titanium carbide Ti$_{4}$C$_{3}$ (space group R3m), ε_[0001] = -1%, uniaxial by GFN1-xTB (tight binding) → cell volume per atom 11.0 Å3/atom
GeSi$_{4}$C$_{5}$ (space group P3m1) by PET-OMAD-S (machine-learned potential) → G$_{VRH}$ 165.9 GPa, aggregate Young's modulus Y (VRH) 392.5 GPa, elastic constant C$_{11}$ 450.8 GPa, elastic constant C$_{12}$ 105.6 GPa, elastic constant C$_{13}$ 61.23 GPa, elastic constant C$_{33}$ 497.1 GPa
K$_{3}$TeF (space group Pm$\bar{3}$m), +2.4% biaxial strain parallel to (001), zero out-of-plane strain by PBE+D3(BJ) → CBM effective mass 0.27 mₑ
indium gallium aluminum phosphide InGaAlP$_{3}$ (space group P3m1) by DFT (PBE) → compression modulus 72 GPa
Zr$_{2}$MnGeSi$_{3}$ (space group Cmcm) by DFT (PBE) → cell volume per atom 16.5 Å3/atom
GeSiO4 (space group P-3m1) by DFT (PBEsol) → cell volume per atom 18.9 Å3/atom
cubic BaTiO$_{3}$, under uniaxial strain of +1.5% in the [110] direction, other dimensions fixed by vdW-DF-C09 (remark: doubtful) → directional harmonic mean hole mass ⟨1/m$_{h}$*⟩⁻¹ 1.118 mₑ
orthorhombic ZnSiN$_{2}$ (space group Pna2$_{1}$), (001)-plane biaxial strain: -0.5% by DFT (PBEsol) (remark: doubtful) → directional harmonic mean hole mass ⟨1/m$_{h}$*⟩⁻¹ 1.160 mₑ
tungsten molybdenum oxide W$_{2}$MoO$_{9}$ (space group P4/mmm), 5 GPa by DFT (PBE) → length of lattice vector a 3.803 Å, length of lattice vector c 11.41 Å, crystal density 6.117 g/cm^3, mean nearest-neighbour distance 1.900 Å, shortest center-to-vertex distance in the O coordination polyhedron 1.894 Å, longest O bond length in the first coordination shell 1.906 Å
titanium rhenium sulfide TiReS$_{4}$ (space group P$\bar{3}$m1) by optB88-vdW (remark: doubtful) → average DOS within approximately ±0.4 eV of the Fermi level 0.528 states/eV per atom
Ca2ZrPbO6 (space group P4/mmm) by DFT (PBE) → crystal density 5.417 g/cm^3, mean nearest-neighbour distance 2.242 Å, length of lattice vector a 5.892 Å, length of lattice vector c 4.191 Å, average Ca-site bond length (12 nearest neighbors) 2.952 Å
wurtzite GaAs (space group P63mc) by DFT (PBE) → calculated band gap E$_{g}$ 0.17 eV; vs experiment: GaAs (F-43m): band gap 1.43 eV (bulk)
Mg4ZnO5 (space group I4/m) by revTPSS → CBM effective mass 0.31 mₑ
Pb3S2Se (space group I4/mmm) by PET-MAD-S 1.6 (machine-learned potential) → cell volume per atom 27.7 Å3/atom
tungsten molybdenum sulfide WMoS$_{4}$, two-dimensional (2D) nanosheet, both in-plane lattice constants changed by +0.5% by Stillinger-Weber (force field) → strain energy 0.626 meV atom⁻¹, mean in-plane 2D stress (positive = tensile) 0.703 N/m
L10 NiCu (space group P4/mmm) by DFT (PBEsol) (remark: doubtful) → average DOS within approximately ±0.2 eV of the Fermi level 1.139 states/eV per atom